* bare Mo(110), reaction AlCl3 → AlCl* + Cl* + Cl* at a full inhibitor layer of aniline (bound by aniline → C6H6N* + ½ H2; 2.6 per nm²), less one molecule per cell,, 1.54 nm² cell: r²SCAN+rVV10 reacting Al-Cl distance at the transition state (shorter of two) 2.30 Å, reacting Al-Cl distance at the transition state (longer of two) 2.36 Å, reacting Al-Mo distance at the transition state 3.26 Å, reacting Cl-Mo distance at the transition state 2.72 Å